## VPtTe4 [P2/m], +4.5% shear strain between [100] and [010]
PBE+D3(BJ) results
electronic density of states near the Fermi level (within about 0.2 eV): 0.589 states/eV per atom
near-E_F spin polarization: 45.89 %
largest atomic spin magnetic moment: 1.610 μ_B
elastic strain energy: 4.670 meV atom⁻¹
shearing stress: 1.355 GPa

## CSi3Sn2 [#156], under biaxial strain of +4.5% in the (0001) plane
PET-OMat-S (machine-learned potential) results
volume: 22.8 Å3/atom

## CaCo2O4 [#63], under biaxial strain of -2.25% in the (001) plane
MACE-MPA-0 (machine-learned potential) results
elastic strain energy: 5.326 meV atom⁻¹
half-trace of the in-plane stress tensor (compression negative): -3.465 GPa

## GaIn3SSe3 [#156], +2.4% biaxial strain parallel to (0001), zero out-of-plane strain
PET-OMAD-S+D3(BJ) (machine-learned potential) results
elastic strain energy: 8.992 meV atom⁻¹
half-trace of the in-plane stress tensor (compression negative): 2.219 GPa